When NbV2Rh in #131 is calculated with DFT-r2SCAN, the hyperbolic bandwidth is 0.00 eV and the average imaginary part of the interband relative permittivity (800–2500 nm) is 72.
We ran DFT-r2SCAN on CaPd2Ga in #194 and found that its hyperbolic bandwidth is 0.00 eV and its average imaginary part of the interband relative permittivity (800–2500 nm) is 21.
When Pd6ZnAl5 in Immm is calculated with DFT-r2SCAN, the hyperbolic bandwidth is 0.00 eV and the average imaginary part of the interband relative permittivity (800–2500 nm) is 2.9.
We ran DFT-r2SCAN on La6Ir3Au2 in #12 and found that its hyperbolic bandwidth is 0.00 eV and its average imaginary part of the interband relative permittivity (800–2500 nm) is 36.
When Pt5ZnGe in #123 is calculated with DFT-r2SCAN, the hyperbolic bandwidth is 0.00 eV and the average imaginary part of the interband relative permittivity (800–2500 nm) is 38.
When MgNbNi2 in #123 is calculated with DFT-r2SCAN, the hyperbolic bandwidth is 0.00 eV and the average imaginary part of the interband relative permittivity (800–2500 nm) is 43.
When CuIn5 in P4/mmm is calculated with DFT-r2SCAN, the hyperbolic bandwidth is 0.00 eV and the average imaginary part of the interband relative permittivity (800–2500 nm) is 55.
We ran DFT-r2SCAN on Sc2HfZrO in #123 and found that its hyperbolic bandwidth is 0.00 eV and its average imaginary part of the interband relative permittivity (800–2500 nm) is 37.